Computed values

Task: estimate the HSE06 on r2SCAN geometries result for an O atom (bonded to 3 Ga; 3.74 Å from the defect) at an O vacancy holding two H (charge 0; as two H on metals; the missing O was bonded to 1 In, 1 Ga and 2 Zn; nearest metals Ga at 1.9 Å, Zn at 2.2 Å, In at 2.4 Å, Zn at 2.5 Å and Ga at 3.5 Å) in amorphous InGaZnO4 (cooled at 3 K/ps) (remark: such values missed their lab check; a learned potential made the glass).
Answer: NQCC C_Q for ¹⁷O 4.24 MHz

Task: estimate the transition-state theory on optB88-vdW//r2SCAN+rVV10 result for the reaction O-[C3H9Si]* + SiH(NMe2)3 → O-SiH(NMe2)2* + [C3H9Si]NMe2 (SiH(NMe2)3 = tris(dimethylamino)silane) at a full inhibitor layer of (dimethylamino)trimethylsilane (bound by SiMe3(NMe2) + H* → SiC3H9* + C2H7N; 2.8 per nm²), less one molecule per cell, on amorphous SiO2 with 4.1 OH per nm² (1.45 nm² cell, gas at 10 Pa) (remark: not checked against measurements; one patch of a glass that a learned potential made; the slab has a lower form; with estimated vibrations).
Answer: lg(r_net / s⁻¹) per site, competing pathways excluded, T = 150 °C -22.4, lg(r_net / s⁻¹) per site, competing pathways excluded, T = 250 °C -18.7 and lg(r_net / s⁻¹) per site, competing pathways excluded, T = 350 °C -16.2

Q: What does CCSD(T)//ωB97X-D3(BJ) give for the gas-phase electron–Ga(O)H collision process yielding the GaO⁺ fragment ion, a neutral H atom and 2 free electrons (remark: not checked against measurements)?
A: The thermodynamic energy threshold E_thr at 0 K is 13.12 eV.

Task: estimate the r2SCAN result for the Mg_Cu + N_i defect complex in Cu (copper) (Fm-3m, no. 225) (108-site supercell, pair separation 2.00 Å, 4 common host neighbors, N coordinated by 5 Cu) (remark: not checked against measurements).
Answer: Eb (positive if bound) 0.394 eV

Task: estimate the optB88-vdW//rev-vdW-DF2 result for the reaction Ni(Cp)* + O* → Ni(cyclo[CCHCHCHCH])* + OH* on Ni(111) (remark: this method puts whole depositions too far uphill).
Answer: ΔE_rxn (species adsorbed separately) 0.36 eV

Q: What does scalar-relativistic r2SCAN give for a two-atom system of uncharged Na and Cl in free space (energetically lowest electronic state obtained)?
A: The HOMO eigenvalue at an interatomic distance of 0.4 Å is -4.60 eV, the HOMO eigenvalue at an interatomic distance of 0.45 Å is -4.30 eV, the HOMO eigenvalue at an interatomic distance of 0.5 Å is -4.91 eV, the HOMO eigenvalue at an interatomic distance of 0.6 Å is -5.05 eV, the HOMO eigenvalue at an interatomic distance of 0.7 Å is -5.00 eV and the HOMO eigenvalue at an interatomic distance of 0.8 Å is -4.80 eV.

Task: estimate the ωB97X-D3(BJ) result for the homogeneous gas reaction NbI5 + H → NbI4 + HI (abstraction by H).
Answer: Hirshfeld atomic charge of niobium in product 1 0.40 e, H-I bond length in the second product (bond formed by the reaction) 1.61 Å and Mayer's bond order for the new hydrogen-iodine bond in the second-listed product 0.99

Task: estimate the HSE06 result for substitutional chlorine (Cl_C) in diamond (carbon) (charge -2, spin 1/2, about Cs symmetry, nucleus: C with 4 C at 1.48 to 1.56 Å, 1.48 Å from the atom with the most spin, mean of 2 alike).
Answer: A_iso(¹³C) -22.7 MHz, dipolar ¹³C hyperfine coupling constant T (A∥ = a_iso + 2T) 0.80 MHz, spin density integrated over the atom's Voronoi cell -0.002 electrons, atomic s spin population ρs (PAW sphere) -0.004 electrons and spin-up minus spin-down p occupation in the atom's PAW sphere -0.016 electrons

Q: What does HISS give for Cl occupying the oxygen site in amorphous 2:3:1 In-Ga-Zn oxide (oxygen position formerly bound to two gallium atoms at 1.88 and 2.02 Å, zinc at 2.12 Å and indium at 2.22 Å) (remark: a learned potential made the glass; not checked against measurements; one site in one model)?
A: The energy of the oxygen vacancy filling reaction with half a molecule of Cl2 (defect charge 0 unfilled and +1 filled, Fermi level at the conduction band minimum, negative if favoured) is -1.45 eV and the energy of the oxygen vacancy filling reaction with half a molecule of Cl2 (defect charge +2 unfilled and +1 filled, Fermi level at the conduction band minimum, negative if favoured) is -1.47 eV.

Q: What does r2SCAN give for one H atom captured in an O vacancy in a-InGaZnO_x (In:Ga:Zn = 5:1:3) (Zn–H–Zn bridge in charge state 0, bonds of 1.62 and 1.68 Å, min. H···O separation 2.51 Å) (remark: a learned potential made the glass)?
A: The QB(H) is -0.44 e.

Q: What does CCSD(T)//ωB97X-D3(BJ) give for the gas-phase dissociation BiF2 → BiF + F (remark: not checked against measurements)?
A: The 0 K bond dissociation energy is 3.79 eV.

Q: What does harmonic transition-state theory on RPBE//rev-vdW-DF2 give for the reaction AlH2(hfac)* → AlH2* + hfac* on Al-terminated θ-CuAl2(001) (hfac: hexafluoroacetylacetonate) (remark: the surface itself rearranges; DFT didn't follow the whole path)?
A: The log10 of the backward rate constant in site⁻¹ s⁻¹ at 300 °C and unit coverages is 4.6.

Task: estimate the HSE06 on r2SCAN+rVV10 geometries result for rock salt GaN with Mg on 16.7% of the cation sites and Ti on 16.7% of the cation sites (stress-free, one quasi-random Ga32Mg8Ti8N48 cell) (remark: not checked against measurements).
Answer: E_VBM − E_VBM(wurtzite), aligned at the anions -0.07 eV and conduction band edge position relative to the wurtzite conduction band edge, aligned at the anions -0.25 eV

Q: What does transition-state theory on rev-vdW-DF2//r2SCAN+rVV10 give for the reaction C5H5* + H* → CpH (ligand's removal by adsorbed hydrogen; following CpH → C5H5* + H*) on pristine W(110) surface (surface supercell of 1.13 nm²) (remark: not checked against measurements; the products lie above the transition state)?
A: The log10 of k in 1/s for the activated step at a temperature of 100 °C is 1.4, the log10 of k in 1/s for the activated step at a temperature of 200 °C is 3.9, the log10 of k in 1/s for the activated step at a temperature of 300 °C is 5.6 and the log10 of k in 1/s for the activated step at a temperature of 400 °C is 6.7.

Task: estimate the HSE06 result for a substitutional molybdenum impurity at the beryllium site (Mo_Be) in wurtzite beryllia (P6_3mc, no. 186) (remark: a further charge may be stable).
Answer: lowest thermodynamically stable charge state -4 e

Q: What does RPBE//rev-vdW-DF2 give for the dissociation of adsorbed CH3CH2OH into adsorbed CH2CH2OH and H on Ru(0001) with 1.3 preadsorbed ethylbenzene molecules per nm² (1.59 nm² cell, PhEt: ethylbenzene) (remark: the clean surface's cell may differ in width)?
A: The coverage-induced shift of the transition-state energy from its clean-surface value, both relative to the gas phase is 0.70 eV.

Task: estimate the LAK on r2SCAN geometries result for an In atom (with a share of the trapped electrons; neighbours O at 2.13, 2.20, 2.25 and 2.26 Å; nearest metal In at 2.97 Å; 1.69 Å from the defect) at an O vacancy (charge 0; the missing O was bonded to 2 In and 1 Zn; nearest metals In at 1.7 Å, Zn at 1.7 Å, In at 1.8 Å, Zn at 3.4 Å and Zn at 3.5 Å) in amorphous In-Zn oxide (In:Zn = 1:1) (remark: such values missed their lab check, which had only other elements; a learned potential made the glass).
Answer: ¹¹⁵In quadrupolar coupling constant C_Q -198 MHz and EFG tensor asymmetry 0.34

Q: What does ωB97M-V//ωB97X-D3(BJ) give for the gas-phase dissociative electron attachment e⁻ + TiCl2(NMe2) → TiCl2 + NMe2⁻ (remark: not checked against measurements)?
A: The thermodynamic energy threshold E_thr at 0 K is 2.88 eV.

Task: estimate the PBEsol on HSE06 geometries result for an O vacancy (charge 0; 1.3 Å into the amorphous Si4O5N2 from the interface; nearest its centre are Si at 1.4 Å, Si at 1.5 Å and N at 2.5 Å) in a stack of Si4O5N2 layer on the (001) surface of silicon (remark: atoms' shifts narrowly missed their lab check; one small model of the interface).
Answer: defect-induced initial-state O 1s CLS of a single atom at 3.5 Å from the centre of the defect 0.00 eV and mean initial-state Si 2p core-level shift (CLS) in binding energy due to the defect for 2 atoms at 3.5 Å from its centre 0.01 eV

Q: What does scalar-relativistic PBE0 give for an isolated pair of neutral Na and Sr atoms (lowest electronic state found, relative to the separate atoms) (remark: not checked against measurements)?
A: The interaction energy ΔE_int at 3 Å is 0.167 eV, the interaction energy ΔE_int at 3.25 Å is -0.095 eV and the interaction energy ΔE_int at 3.5 Å is -0.225 eV.

Q: What does r2SCAN on HSE06 geometries give for a substitutional germanium impurity at the aluminum site (Ge_Al) in alpha-aluminium oxide (charge -2, spin 1/2, about C3 symmetry, nucleus: Al with 6 O at 1.78 to 2.00 Å, 4.04 Å from the atom with the most spin, mean of 3 alike) (remark: this charge is never the stable one)?
A: The aluminum-27 nuclear quadrupole coupling eQV_zz/h is -6.23 MHz and the spin density integrated over the atom's Voronoi cell is 0.001 electrons.

Q: What does PBEsol on rescaled r2SCAN geometries (VASP) give for Ta_Al at the ISF on the (111) plane in Al (aluminum) (Fm-3m, no. 225) (remark: not checked against measurements; the reference site may not be converged)?
A: The segregation energy at the site closest to the fault plane (negative = bound) is -0.060 eV.

Q: What does DLPNO-CCSD(T)/CBS//B3LYP-D4 plus ωB97M-V/SMD solvation give for the aqueous cleavage of the Si-O bond of SiF3-OH by water (3 further explicit waters, in pure water, associative path) (remark: this method missed its lab check; in ωB97M-V/SMD it lies below a neighboring minimum, so is no barrier from that side)?
A: The G(TS2) − G(separated reactants) for H transfer at 25 °C is 14.6 kJ mol⁻¹.

Q: What does r2SCAN-D4//ωB97X-D3(BJ) give for the gas-phase ligand exchange Pt(CH3)3Cp + BH3 → PtH(CH3)2Cp + BH2CH3 (remark: not checked against measurements)?
A: The ΔH of reaction at 298 K is -72.4 kJ mol⁻¹.

Q: What does rev-vdW-DF2 give for B substituting for one Ni atom at a depth of 0.3 Å in Ni/Si-terminated NiSi(111) (b < a < c setting)?
A: The Δz of B from the topmost clean-surface atoms (positive outward) is -0.52 Å, the off-centre displacement of the boron atom is 0.43 Å, the shortest B–Si distance is 2.07 Å, the shortest B–Ni distance is 2.27 Å, the partial charge on B from Bader analysis is -1.20 e and the greatest distance moved by a host atom is 0.55 Å.

Task: estimate the ωB97M-V//ωB97X-D3(BJ) result for the gas-phase silylation SiH2Cl2 + SiH2Cl2 → SiH2ClSiHCl2 + HCl.
Answer: transmission coefficient κ (Eckart tunneling, highest TS, 100 °C) 2.1, transmission coefficient κ (Eckart tunneling, highest TS, 200 °C) 1.5, transmission coefficient κ (Eckart tunneling, highest TS, 300 °C) 1.3 and transmission coefficient κ (Eckart tunneling, highest TS, 400 °C) 1.2

Task: estimate the PBE0-D3(BJ) on r2SCAN+rVV10 geometries result for the reaction Ti-O + H2O → Ti-OH + H-O of one molecule with one Ti-O bond in TiO2 (amorphous) (single typical site: bond length 2.02 Å, Ti under attack with 6 O neighbors, departing O with 3 Ti neighbors and angles to the bond of 101° and 138°) (remark: a learned potential made the glass).
Answer: calculated Eg(Γ) before the molecule arrives 4.96 eV and calculated band gap Eg of the simulation cell (Γ point, pre-reactive complex) 4.83 eV

Task: estimate the r2SCAN+rVV10//rev-vdW-DF2 result for CH3CCH3_ads → CH3CCH2_ads + H_ads on silicon-terminated TiSi2(111) with the C54 structure (remark: the same calculation in rev-vdW-DF2 missed its lab check).
Answer: activation barrier relative to the adsorbed reactant 0.41 eV

Task: estimate the r2SCAN ΔSCF on r2SCAN+rVV10 geometries result for a C atom (in C6H18N3Ti; bonded to 3 H and N; C-N 1.44 Å) of the adsorbed product of the step Ti(NMe2)4 → Ti(NMe2)3* + NMe2* on bare Mo(110) surface (θ = 0.89 nm⁻²) (remark: not checked against measurements; the product may have lower forms; the hole is probably overscreened in this small cell).
Answer: XPS chemical shift of C 1s relative to carbon bonded to 3 H and N in gaseous tetrakis(dimethylamido)titanium, corrected by adding the adsorbate-free substrate's work function -0.57 eV and final-state (screening) part of the C 1s shift (relative to C bonded to 3 H and N in gaseous Ti(NMe2)4, after adding the adsorbate-free surface's work function) -1.82 eV

Q: What does r2SCAN on HSE06 geometries give for a silicon–vacancy defect pair (Si_C–V_C) in 4H-silicon carbide (P6_3mc, no. 186) (4H polytype, charge -1, spin 1/2, on the quasi-cubic site of C and the quasi-cubic site of C, about C1 symmetry, nucleus: Si with 3 C at 1.90 to 1.96 Å, 2.89 Å from the atom with the most spin) (remark: the isotropic part lacks core polarization)?
A: The A_iso(²⁹Si) is -304 MHz and the silicon-29 dipolar hyperfine coupling constant (A∥ − A_iso)/2 is -21.7 MHz.

Q: What does ωB97M-V/C-PCM//B3LYP-D4 give for the aqueous cleavage of the Si-B bond of SiH2(OH)-BH3⁻ (a cluster model of boron-doped silicon) by HF (3 further explicit waters, etchant at 1 mol/L, direct path with no adduct) (remark: this method missed its lab check; the change with temperature is unreliable)?
A: The decadic logarithm of the Eyring–Polanyi rate per bond in s⁻¹ at 80 °C with etchant at 1 mol dm⁻³ is 0.1.

Q: What does rev-vdW-DF2 give for an ordered monolayer of the amine C18H39N (R-NH2 → RNH2*, R = octadecyl) on bare Cu2O(111) surface (coverage 4.84 molecules nm⁻², 3 per surface cell) (remark: not checked against measurements; a non-stoichiometric surface may be more stable; not every molecule is bonded to the surface; includes a rearrangement of the surface)?
A: The SAM formation energy per molecule vs the unfunctionalized surface and gas-phase precursor (negative if exothermic) is -2.69 eV and the monolayer formation energy per unit area from the uncoated surface and the gas (negative if favourable) is -13.0 eV/nm².